Simulation summary

Crystal & System & Theory & Lowest optical phonon at the zone centre (negative if imaginary) [cm⁻¹] \\
\hline
B2 RuTi & under +6.75% shear between [001] and [110] & optB86b-vdW & 207.8 \\